{"compound": "Al₄CdMgO₈", "space_group": "F4̄3m, cubic", "method": "MACE-MPA-0 (machine-learned potential)", "mean atomic volume [Å3/atom]": 10.3}
{"compound": "tantalum tetratelluride (TaTe₄)", "space_group": "P4/mcc, tetragonal", "method": "PET-OMAD-S (machine-learned potential)", "frequency of the lowest Γ-point optical mode (negative values denote imaginary frequencies) [cm⁻¹]": 65.82}
{"compound": "HfZrCrN3", "space_group": "P3m1", "system": "+1.5% uniaxial strain along [1-100]", "method": "WC", "average DOS within approximately ±0.4 eV of the Fermi level [states/eV per atom]": 0.309, "maximum local spin moment [Bohr magnetons]": 1.861}
{"compound": "Ir₃LuB₂", "space_group": "P6/mmm, hexagonal", "method": "PBEsol", "a-axis length [angstrom]": 5.391, "length of lattice vector c [angstrom]": 3.103, "theoretical density [g/cm3]": 16.43, "average nearest-neighbour interatomic distance [angstrom]": 2.349}
{"compound": "Sn2CSi5", "space_group": "Cm", "method": "PBE", "mean atomic volume [Å3/atom]": 20.6}
{"compound": "L12 NiFe₃", "system": "under uniaxial strain of -1% in the [001] direction", "method": "PBEsol", "magnetization M [μ_B/atom]": 1.50}
{"compound": "ZrHf₂Si₂N₅", "space_group": "I4/mmm, tetragonal", "method": "vdW-DF", "average DOS within approximately ±0.2 eV of the Fermi level [states/eV per atom]": 0.343}
{"compound": "Cu₅Ni", "space_group": "C2/m, monoclinic", "system": "(001)-plane biaxial strain: +1%", "method": "TPSS", "average DOS within approximately ±0.2 eV of the Fermi level [states/eV per atom]": 0.414}
{"compound": "InGaAl2Sb4", "space_group": "Pmm2", "method": "PET-OMAD-S (machine-learned potential)", "compression modulus [GPa]": 48}
{"compound": "beta-tritin tetranitride", "system": "(112̄0)-plane biaxial strain: +2%", "method": "PBE", "length of lattice vector c [angstrom]": 3.541, "theoretical density [g/cm3]": 5.619, "average nearest-neighbour interatomic distance [angstrom]": 2.062, "min. Sn–1NN distance [angstrom]": 2.051, "longest Sn bond length in the first coordination shell [angstrom]": 2.088, "strain along the (112̄0) plane normal [%]": -2.523, "measured": "unstrained Sn3N4 (γ, spinel, Fd-3m): density 7.42 g/cm³"}
{"compound": "MoSSe", "system": "2D sheet", "method": "PBE", "remark": "without LO-TO splitting", "ω_max(Γ) [cm⁻¹]": 429}
{"compound": "Ga₃P₂Sb", "space_group": "Imm2, orthorhombic", "method": "PBE+D3(BJ)", "formation energy per atom [eV atom⁻¹]": -0.30}